Simulation summary

- InGaZnO4:Br (R3m, 2.78% substitution on the O site, [Br] = 1.4×10²¹ cm⁻³), Ga and Zn each in their own layers, supercell of neutral dopants, m dopant site with 1 Ga and 3 Zn nearest neighbors, lattice constants from undoped r2SCAN, SOC not included: HSE06 on r2SCAN geometries (remark: this method missed its lab check) calculated band gap change of the undoped host at the same electron concentration in a jellium background -0.130 eV, optical gap widening in a charged cell of the undoped host with as many extra electrons and a uniform positive background 1.257 eV, optical effective mass of the undoped host with the same number of electrons added in a jellium background 0.443 m_0, bare plasma energy of the jellium-doped host at the same electron density 2.06 eV